According to HSE06+D3, CAl4Cl6O (#160) (at p = 2 GPa) has a computed bandgap energy of 3.3 eV.

According to SOGGA, iron arsenide (Fe3As) (#194) (parallel (FM) spin order) has a computed bandgap energy of 0.0 eV.